At the HSE06 level, a (010) slab of Bi2O2Se3Sr2 (C2/m, #12) (8.1 Å film) shows a calculated lowest direct bandgap of 2.325 eV. At the HSE06 level, a (11-20) slab of Ag2As2CaLi2 (R-3m, #166) (11.0 Å film) shows a calculated lowest direct bandgap of 0.398 eV. According to HSEsol, the (010) surface of Sr3Cd2P4 (C2/m) (4.3 Å film) has a calculated lowest direct bandgap of 0.889 eV. At the HSE06 level, the (11-20) surface of HgZn2S3 (P3m1) (5.8 Å film) shows a calculated lowest direct bandgap of 2.755 eV. At the HSE06 level, the (010) surface of LaAuS2 (C2/m) (6.9 Å film) shows a calculated lowest direct bandgap of 2.454 eV. At the LDA level, a (11-20) slab of ZnSe (zinc monoselenide) (R3m, #160) (6.0 Å film) shows a calculated lowest direct bandgap of 2.072 eV. Experiment gives bulk ZnSe (F-43m) a band gap of 2.8 eV (bulk). According to N12-SX, Pb4SnS5 (C2/m) has a calculated lowest direct bandgap of 0.778 eV. At the HSE06 level, a (100)-oriented film of BaNiO2 (about 14 Å thick) shows a calculated lowest direct bandgap of 1.550 eV.